Simulation summary

When a free-standing Hf₀.₅Zr₀.₅O₂ slab (parent phase: polar orthorhombic Pca21, orientation: (111), cation layers: 5) (c-axis polarization, plane-by-plane Hf/Zr alternation, top and bottom each with 2 NH in place of O per 45 Å² cell) is calculated with PBEsol on r²SCAN+rVV10 geometries (remark: not checked against measurements; sensitive to the arrangement of H), the electron potential energy in vacuum outside the positive polar surface minus that outside the negative one is -1.37 eV.
When F_N in boron nitride [F4̄3m] (N_defect = 1E+20 cm-3, zero defect charge) is calculated with HSE06 (partly with r²SCAN force constants) + T-matrix and Boltzmann transport (remark: the same calculation in r2SCAN missed its lab check; from a small supercell, whose images affect the defect strongly; rough, as a distortion around the defect is nearly unstable), the mode-averaged phonon scattering rate at 3 THz due solely to defect-induced mass disorder is 0.0034 ns⁻¹, the mode-averaged phonon scattering rate at 4 THz due solely to defect-induced mass disorder is 0.011 ns⁻¹, the mode-averaged phonon scattering rate at 6 THz due solely to defect-induced mass disorder is 0.062 ns⁻¹, the mode-averaged phonon scattering rate at 8 THz due solely to defect-induced mass disorder is 0.22 ns⁻¹, the mode-averaged phonon scattering rate at 12 THz due solely to defect-induced mass disorder is 1.7 ns⁻¹ and the mode-averaged phonon scattering rate at 16 THz due solely to defect-induced mass disorder is 8.7 ns⁻¹.
We ran r²SCAN on HSE06 geometries on V_Si in 4H-silicon carbide [P6₃mc] (4H polytype, charge -2, spin 1, on the quasi-cubic site of Si, about Cs symmetry, nucleus: C with 4 Si at 1.87 to 1.91 Å, 2.95 Å from the atom with the most spin, mean of 2 alike) (remark: not fully relaxed; in a test radical the isotropic part was over 25% off the all-electron value) and found that its isotropic ¹³C hyperfine coupling constant is 10.5 MHz and its anisotropic ¹³C HFC A_aniso (A∥ = A_iso + 2A_aniso) is 1.88 MHz.
When an extra Mo atom in amorphous TiSi (relaxed from the largest voids, mean over sites) is calculated with r2SCAN meta-GGA (remark: a learned potential made the glass), the Bader charge of Mo at the transition state of the easiest hop is -0.29 e, the Bader atomic volume of Mo at the saddle point of the lowest-barrier jump is 17.9 Å^3, the magnetic moment of Mo at the saddle point of the lowest-barrier hop is 0.0 Bohr magnetons and the minimum Mo–neighbour separation at the saddle point of the most facile hop is 2.40 Å.